Simulation summary

Formula & Space group & System & Functional & Remark & Result \\
\hline
adsorbate-free W (110) facet & - & N atom (bonded to 2 C and Hf; one of 2 alike) of intact adsorbed HfCp(NMe2)3, surface coverage 0.88 nm⁻² & r²SCAN ΔSCF on r²SCAN+rVV10 geometries & its lab check passed, but had no case like this; partly dissociated, with a bond stretched by over 18% & N 1s core-level binding energy (CLBE, Fermi-level reference, aligned to one measured peak) 397.75 eV \\
reaction [TaO(OH)3(H2O)2] + C6H6O3 ⇌ [Ta(C6H5O3)(OH)4] + 2 H2O in aqueous solution & - & ligand, in any protonation state: maltolate & ωB97M-V/SMD//B3LYP-D4 with 12 explicit outer waters plus a DLPNO-CCSD(T) correction found without them & not checked against measurements, and ωB97M-V/SMD's mean absolute error on binding constants is 2.5 log units & decimal logarithm of the equilibrium constant K at 25 °C 2.6 \\
(0001) face of alpha-phase Al2O3, hydroxylated to 5.1 terminally bound and 5.1 bridge-bonded OH per nm² & - & Cl atom (no bond to the surface; accepting 3 H bonds from O) of reacted HCl (split into Cl (with no bond to the surface) and H (on O)), surface coverage 0.73 nm⁻² & r²SCAN ΔSCF on r²SCAN+rVV10 geometries & not checked against measurements; other products may be lower & Cl 2p3/2 core-electron binding energy shift (ΔCEBE) relative to Cl bound to H in an isolated HCl molecule -3.01 eV; initial-state contribution to the Cl 2p3/2 core-level shift relative to Cl bonded to H in gas-phase HCl -0.97 eV; Cl 2p3/2 BE shift due to final-state effects, referenced to Cl bound to H in HCl vapor -2.04 eV \\
initially bare amorphous HfO2, with O replaced by 2 Br at 0.8 per nm² & - & recoil ejection of Hf from the surface, Hf given momentum along the outward surface normal, 5 Hf-O and 1 Hf-Br bonds to the rest of the surface, Δz = 1.65 Å below the highest atom, 1.19 nm² cell, 0 K & r2SCAN & a learned potential made the glass & mean Hf–O anchoring bond length, pre-kick 2.10 Å; d(Hf–Br) for the bond to the surface before the kick 2.70 Å; net atomic charge from Bader analysis of the Hf atom about to be kicked 2.53 e; mean Bader charge on the bonded Br neighbors before the kick -0.64 e; mean Bader charge on the bonded O neighbors before the kick -1.27 e \\
Al3Ti & I4/mmm & freestanding [110]-oriented nanowire, 0.47 nm in diameter,, D022, Al4Ti2 per repeat unit, i.e. 6 atoms & RPBE on rescaled r²SCAN geometries & partly reconstructed from the ideal cut & electronic DOS per atom at the Fermi energy (smearing applied, Fermi energy in the bandgap) 0.0612 states/(eV atom) \\
TiO2(101) (anatase, clean surface) & - & surface Ti atom (bonded to 5 O, and to N of the adsorbate; 0.8 Å below the adsorbate-free surface's top heavy atom) beside intact adsorbed aniline, surface coverage 0.86 nm⁻² & HSE06 ΔSCF on r²SCAN+rVV10 geometries & less sure, as electrons probably drifted into a level that the hole pulls down; less sure for a transition metal in a compound & binding energy offset of the titanium 2p3/2 photoemission peak from the substrate's own peak -0.21 eV \\
OH⁻-mediated Si–Ge bond scission in the SiGe model cluster SiF3-Ge(GeH3)3 in water & - & 3 additional explicit water molecules, 1 M etchant, associative mechanism & ωB97M-V/SMD//B3LYP-D4 & this method missed its lab check & Gibbs free energy of INT4 relative to the separated reactants (bond broken, new group on the centre) at 25 °C -50.8 kJ mol⁻¹; G_rel of the product complex (25 °C, reference: infinitely separated reactants) -150.6 kJ mol⁻¹ \\
an O vacancy near the interface of monoclinic HfO2(001) on amorphous SiO2 & - & 2.0 Å into the amorphous SiO2 from interface 1 & HISS & one site in one model; a metastable level in HSE06; the same calculation in HSE06 missed its lab check & (+2/+1) charge transition level above the VBM of monoclinic HfO2 4.94 eV \\
the reaction AlClI2* → AlClI* + I* on Al/Cu-terminated η2-CuAl(001) (axes b < c < a) & - & - & r²SCAN+rVV10//rev-vdW-DF2 & the same calculation in rev-vdW-DF2 missed its lab check & forward activation barrier from the adsorbed reactant 0.45 eV; transition-state level on the energy profile, with the gas-phase reactant as zero -2.08 eV \\
Pca2₁ ZrO2 & - & (011) orientation, 0% biaxial strain, uniform P reversal, +P → tetragonal → -P & LDA & the same calculation in r2SCAN+rVV10 missed its lab check; real films switch at far lower fields & intrinsic E_c from the steepest slope of the path (forward) 11.0 MV/cm; theoretical intrinsic coercivity from the steepest slope of the polarization-reversal path, backward 11.0 MV/cm \\
the first transition state in the aqueous cleavage of the Si-O bond of SiF3-OAl(OH)2(H2O) (a cluster model of a silicate of Al) by acid hydrolysis with H3O⁺ & - & 3 further explicit waters, etchant at 1 mol/L, associative path; at this point: Si-O forms and H transfer & ωB97M-V/SMD//B3LYP-D4 & - & WBI of the Si–O bond to the leaving group 0.83; q_IAO(central Si) 2.01 e; IAO charge q(O) of the leaving atom -1.08 e; Si-O WBO (bond being formed) 0.38 \\
amorphous In-Ga-Zn oxide (In:Ga:Zn = 10:1:1) & - & O atom (bonded to 3 In; 3.34 Å from the defect) at interstitial H (charge -1; as H on metal; nearest metals In at 1.8 Å, In at 2.8 Å, Zn at 2.9 Å, Ga at 3.2 Å and In at 3.2 Å) & r2SCAN & not checked against measurements; a learned potential made the glass; usually not the lowest form at this charge; includes a lasting rearrangement of the glass; without the cell's charged background, about 0.2 eV higher per unit of positive charge; with the core hole its sign may differ & initial-state O 1s binding energy relative to the average for oxygen in the defect-free film -0.01 eV; initial-state O 1s core-level binding energy shift relative to the same atom in the defect-free structure -0.18 eV \\